crystal; space group; theory; remark; heat of formation [eV/atom]; observed
CuAgZnSnS4; I-4; PET-MAD-S 1.6 (machine-learned potential); -; -0.5; -
PdCuGa2; Fm-3m; r²SCAN; -; -0.3; -
LiZrPdIn; F-43m; r²SCAN; -; -0.7; -
YAgOS; R-3m; r²SCAN; -; -2.2; -
AuSi2P3; Imm2; GGA-PBEsol; -; -0.2; -
tetragonal GeO2; -; GGA-PBEsol; -; -1.7; formation enthalpy = -2.0045 eV/atom (crII, 298.15 K)
TiCo4Pt; F-43m; GGA-PBEsol; -; -0.3; -
Fe2RuGa3; P4/mmm; r²SCAN; doubtful: it relaxed to a cell whose proportions differ from the given one's by over 8%; -0.1; -